Computed values

With rev-vdW-DF2, we obtain for the sulfur atom adsorbed on the Si/Ti termination of TiSi(210) (axes b < c < a, 1.0 S atoms/nm², most stable site) a lowest of the three S normal-mode frequencies in a rigid host of 183 1/cm, a middle of three vibrational eigenfrequencies with only the S atom free to move of 207 1/cm and a S vibrational frequency (highest of three modes, frozen lattice) of 334 1/cm.
With harmonic transition-state theory on r²SCAN+rVV10//rev-vdW-DF2, we obtain for Al–(Me-amd) bond cleavage in Al(Me-amd)Cl2* on Al-terminated Ni2Al3(10-11), giving AlCl2* + Me-amd* (Me-amd: N,N'-dimethylacetamidinate) (remark: the same calculation in rev-vdW-DF2 missed its lab check on barriers; the barrier may be far too high, as the path may not begin at the reactant's lowest pose) a log₁₀ of the forward rate constant k$_f$ (s⁻¹) at 200 °C of 7.1, a log₁₀ of the forward rate constant k$_f$ (s⁻¹) at 300 °C of 8.4, a log₁₀ of the forward rate constant k$_f$ (s⁻¹) at 400 °C of 9.3, a log10 of the reverse rate constant in s⁻¹ at 300 °C, per site at unit coverages of 9.2 and a log10 of the reaction probability per incident gas molecule at 300 °C of 0.0.
Calculations on $\mathrm{Pt_{i}}$ in copper oxide (Cu$_2$O) (space group Pn$\bar{3}$m) (under the most favourable growth conditions for the dopant, Δμ_Pt = -0.71 eV relative to the elemental phase) with r²SCAN with HSE06 band edges (remark: a lower state may be missing; the defect may not keep this charge in a larger cell; not checked against measurements) yield a charge-state +1 formation energy (E$_F$ at the VB maximum) of 3.18 eV.
With HSE06 ΔSCF, we obtain for an O atom (bonded to 2 Zn at 1.97 to 2.09 Å and 1 In at 2.18 Å; 3.8 Å from the defect's centre; 6.9 Å into the amorphous InGaZn4O7 from the interface) at N on O's site with added H (charge 0; 6.8 Å into the amorphous InGaZn4O7 from the interface) in a stack of amorphous Al2O3 on amorphous InGaZn4O7 (remark: atoms' shifts narrowly missed their lab check; one small model of the interface; includes a wider rearrangement of the stack) an O 1s core-level shift relative to the same atom in the defect-free structure of -0.05 eV.
With r²SCAN with a full core hole, we obtain for an O atom (neighbours Zn at 2.02 Å (which has 5 O), Zn at 2.06 Å (4 O), In at 2.38 Å (6 O), In at 2.41 Å (6 O), In at 2.42 Å (6 O)) in amorphous oxide of In and Zn in the atomic ratio 1:2 (pristine, quenched model 4, 1 eV broadening, energies calibrated against the measured ZnO peak) (remark: not checked against measurements; a learned potential made the glass) an O K-edge absorption cross section at the 1st of 2 peaks of 1.21 Mb and an oxygen K-edge photoabsorption cross section at peak 2 of 2 of 0.76 Mb.
With r²SCAN ΔSCF on r²SCAN+rVV10 geometries, we obtain for a surface Ga atom (bonded to 4 N, and to Al of the adsorbate; 1.1 Å below the adsorbate-free surface's top heavy atom) beside reacted AlMe2Cl (split into CH3AlCl (on Ga and N) and CH3 (on Ga)) on pristine GaN (10$\bar{1}$0) facet (θ = 1.01 nm⁻²) (remark: its lab check passed, but had no case like this; its calibration, in a metal, may not carry over; other products may be lower) a Ga 2p3/2 core-level binding energy (CLBE, from the surface's pre-adsorption vacuum level, aligned to one measured peak) of 1121.81 eV.
With DFT (r2SCAN), we obtain for an ordered alloy with scandium at a site fraction x = 1/2 on the aluminum sublattice of aluminum nitride (AlN) (space group P6$_3$mc) (wurtzite phase, neutral AlScN$_2$ cell with P3m1 symmetry, Sc ordered in complete (0001) layers) (remark: good to about 1 Å³) a misfit volume per Sc solute atom with respect to the pure host of 7.8 Å³.
With rev-vdW-DF2//r²SCAN+rVV10, we obtain for the reaction Si2Cl6(g) → SiCl3* + SiCl3* (dissociative adsorption) at the two atoms of one dimer (bare Ge and bare Ge) on otherwise H-passivated Ge(001)-2×1 surface (2.56 nm² slab cell) (remark: not checked against measurements; other bonds change too) a reaction energy from separated reactants to product of -1.99 eV.
With optB88-vdW//rev-vdW-DF2, we obtain for the elementary step SiH$_3$CH$_3$* → CH$_3$* + SiH$_3$* over the Si termination of Mo$_3$Si(110) in the presence of preadsorbed bromine (7.4 atoms/nm²) (simulation cell of 1.35 nm² in the surface plane) (remark: the same calculation in rev-vdW-DF2 missed its lab check on clean surfaces' barriers) an energy barrier for the surface reaction from the adsorbed initial state of 1.56 eV and an energy of the activated complex relative to the reactant in the gas phase of 1.24 eV.
With LAK on r²SCAN geometries, we obtain for an O atom (bonded to 2 In and 1 Ga; 3.30 Å from the defect) at an O vacancy holding one H (charge +1; as H on metal; the missing O was bonded to 2 In and 1 Ga; nearest metals Ga at 1.9 Å, In at 2.1 Å, In at 2.2 Å, In at 3.4 Å and In at 3.6 Å) in amorphous oxide of In and Ga in the atomic ratio 2:1 (remark: such values missed their lab check; a learned potential made the glass) a ¹⁷O NMR quadrupolar coupling parameter C_Q of -4.45 MHz.
With rev-vdW-DF2, we obtain for gaseous YB6C6H36N3, the monomer of Y2(C2H12B2N)6 (C2H12B2N has SMILES [BH3-][N+]([BH3-])(C)C) (from the crystal with space group Pna21, 4 formula units per primitive cell) a μ of 0.03 D.
With harmonic transition-state theory on rev-vdW-DF2, we obtain for the loss of one H atom from adsorbed N$_2$H$_4$ to the Rh(111) surface, leaving NH$_2$NH* and H*, at a CO precoverage of 9.9 per nm² (simulation cell of 1.01 nm² in the surface plane) (remark: this method missed its lab check on clean surfaces' barriers) a log₁₀ of the forward rate constant k$_f$ (s⁻¹) at 200 °C of 0.7, a log₁₀ of the forward rate constant k$_f$ (s⁻¹) at 300 °C of 2.9, a log₁₀ of the forward rate constant k$_f$ (s⁻¹) at 400 °C of 4.5 and a log10 of the reverse rate constant in s⁻¹ at 300 °C, per site at unit coverages of 5.5.
Calculations on a top Co atom (originally bonded to 5 Cl) carrying 1 dmae (the surface has 1 Cl fewer; dmae = 2-dimethylaminoethoxide) on CoCl$_2$(10$\bar{1}$4) (lateral cell area of 1.49 nm²) with r²SCAN+rVV10 yield a q$_{Bader}$(Co) of 1.23 e, a net Bader charge of all ligands of -0.52 e, an outward movement of the Co atom of -0.14 Å, a shortest bond distance from the Co atom to the surface of 2.29 Å and a N$_b$(Co–surface), remaining of 4.
Calculations on a C atom (bonded to 3 H and Al; C-Al 1.98 Å) of intact adsorbed AlMe2Cl on β-Si3N4(10-10) with 4.5 NH2 and 4.5 NH per nm² (coverage 0.76 per nm²) with HSE06 ΔSCF on r²SCAN+rVV10 geometries (remark: not checked against measurements) yield a chemical shift of the carbon 1s binding energy relative to carbon bound to 3 H and Al in vapour-phase dimethylaluminium chloride of -2.15 eV.
With transition-state theory on r²SCAN+rVV10, we obtain for the reaction O-Sn(iPr)(NMe2)2* + H2O → O-Sn(iPr)(NMe2)(OH)* + HNMe2 (co-reactant's ligand exchange; following O-H* + Sn(iPr)(NMe2)3 → O-Sn(iPr)(NMe2)2* + HNMe2; the grafted Sn is bonded to one O and two OH of the surface) on hydroxylated beta-Ga$_2$O$_3$ (010) surface with 5.8 terminal and 5.8 bridging OH groups per square nanometre (1.37 nm² slab cell) (remark: this method missed its lab check on barriers; a barrierless path may exist; a higher saddle may lie on the way; the barrier may be largely the molecule's release from another site; the products lie above the transition state; the reference surface relaxed to a lower form) a base-10 logarithm of the per-site rate (s⁻¹, per free site) of barrier crossing from the gas at 1 Torr and 200 °C of 2.8, a base-10 logarithm of the per-site rate (s⁻¹, per free site) of barrier crossing from the gas at 1 Torr and 300 °C of 2.5, a base-10 logarithm of the per-site rate (s⁻¹, per free site) of barrier crossing from the gas at 1 Torr and 400 °C of 2.3, a lg(k/s⁻¹), adsorbed state → TS, at 100 °C of 0.9, a lg(k/s⁻¹), adsorbed state → TS, at 200 °C of 3.3 and a lg(k/s⁻¹), adsorbed state → TS, at 300 °C of 4.9.
With transition-state theory on RPBE with PBEsol's prefactor, we obtain for a single Hf adatom at a B step (with a triangular microfacet) of Pt(111) (remark: the same calculation in r2SCAN+rVV10 missed its lab check on barriers; a lower route may have been missed; the adatom is metastable, as it's lower once it enters or rearranges the surface; the program warned about an electronic state) a step-down hop rate per path at 25 °C of 0.88 s⁻¹, a step-down hop rate per path at 100 °C of 260 s⁻¹, a step-down hop rate per path at 250 °C of 170000 s⁻¹ and a step-down hop rate per path at 400 °C of 6.3e+06 s⁻¹.